HSE06@PBE predicts that GeSi2N4 (P21/m) (+0.5% biaxial strain in the (010) plane) has a computed smallest direct gap of 5.260 eV.